Sn4Cu3Au (P2/m), under 1.5 GPa | SCAN | DOS within ~0.2 eV of E_F 0.316 states/eV per atom
Mn3NiO (P4/mmm) | DFT (PBEsol) | DOS within ~0.2 eV of E_F 1.173 states/eV per atom | spin polarization near the Fermi level 33.32 % | maximum atom-resolved spin moment 3.258 μB
CoFeB2 (I-4m2), (001)-plane biaxial strain: -2.25% | SCAN | DOS within ~0.2 eV of E_F 0.330 states/eV per atom | spin polarization near the Fermi level -27.28 % | maximum atom-resolved spin moment 1.923 μB
CuAu2In3 (P3m1) | DFT (r2SCAN) | DOS within ~0.2 eV of E_F 0.344 states/eV per atom
NbS2, sheet | r²SCAN+rVV10 | DOS within ~0.2 eV of E_F 0.877 states/eV per atom | average in-plane Young's modulus of the sheet 92.46 N/m
CuZn (P4mm), with the lattice vectors of MgCu | DFT (PBEsol) (remark: doubtful) | DOS within ~0.2 eV of E_F 0.297 states/eV per atom
AlInMnNi (P4/mmm), +1% biaxial strain in the (001) plane | DFT (r2SCAN) | DOS within ~0.2 eV of E_F 0.444 states/eV per atom | spin polarization near the Fermi level -8.34 % | maximum atom-resolved spin moment 3.398 μB
ZnEuGe (Immm) | r²SCAN+D3(BJ) | DOS within ~0.2 eV of E_F 1.303 states/eV per atom | spin polarization near the Fermi level 95.89 % | maximum atom-resolved spin moment 6.469 μB